Simulation summary

## Ag1 In1 Sn1 (R-3m, #166), in the AgAuSn lattice
BEEF-vdW results
density of states within about 0.2 eV of the Fermi level: 0.421 states/eV per atom

## C2 Ti1 W2 (Immm, #71)
PBEsol results
density of states within about 0.2 eV of the Fermi level: 0.407 states/eV per atom
shear modulus (Hill average): 155.4 GPa
Young's modulus (Hill average): 391.4 GPa
Poisson's ratio (Hill average): 0.259
longitudinal speed of sound in a polycrystal: 6.147 km/s
transverse speed of sound in a polycrystal: 3.505 km/s

## Ge1 O6 Ru2 (P-31m, #162)
r²SCAN results
density of states within about 0.2 eV of the Fermi level: 0.421 states/eV per atom
spin polarisation near the Fermi level: 72.60 %
largest spin moment on one atom: 0.775 μB

## Al1 Ga1 Y1 (P-6m2, #187)
GAM results
remark: doubtful: it relaxed to a cell whose proportions differ from the given one's by over 8%
density of states within about 0.2 eV of the Fermi level: 0.348 states/eV per atom
mean Fermi velocity: 6.497 10⁵ m/s
shear modulus (Hill average): 83.86 GPa
Young's modulus (Hill average): 191.3 GPa
elastic constant C11: 201.4 GPa
elastic constant C12: 24.83 GPa

## In3 Ta5 (Cmmm, #65)
AM05 results
density of states within about 0.2 eV of the Fermi level: 0.575 states/eV per atom

## In1 Mg2 Rh3 (Cmmm, #65), -1.5% [100] uniaxial strain
PBEsol results
density of states within about 0.2 eV of the Fermi level: 0.406 states/eV per atom
energy relative to the unstrained cell: 2.084 meV/atom
uniaxial stress, positive in tension: -2.969 GPa

## Cu2 Sc1 (P6/mmm, #191)
HSE06 results
density of states within about 0.2 eV of the Fermi level: 0.545 states/eV per atom
mean Fermi velocity: 5.719 10⁵ m/s

## alpha-ZrCr<sub>2</sub>
HSE06 results
density of states within about 0.2 eV of the Fermi level: 0.450 states/eV per atom

## hcp Lu
HSE12 results
density of states within about 0.2 eV of the Fermi level: 1.466 states/eV per atom
mean Fermi velocity: 3.389 10⁵ m/s

## Ca2 Ge3 (C2/m, #12)
r²SCAN results
density of states within about 0.2 eV of the Fermi level: 0.488 states/eV per atom

## Fe3 O1 Pd1 (Pm-3m, #221), in the Fe<sub>3</sub>PdN lattice
r²SCAN results
density of states within about 0.2 eV of the Fermi level: 0.741 states/eV per atom
spin polarisation near the Fermi level: -67.71 %
largest spin moment on one atom: 2.788 μB

## HfZrGe2 (P4/mmm)
PBEsol results
density of states within about 0.2 eV of the Fermi level: 0.247 states/eV per atom
mean Fermi velocity: 4.225 10⁵ m/s
shear modulus (Hill average): 50.98 GPa
Young's modulus (Hill average): 134.4 GPa
elastic constant C11: 190.2 GPa
elastic constant C12: 141.6 GPa